Computed values

formula & symmetry & system & functional & remark & work function φ [eV] \\
\hline
tetragonal Fe-Ga compound FeGa3 (001) & P4_2/mnm & 6.6 Å slab & DFT (PBEsol) & doubtful & 4.37 \\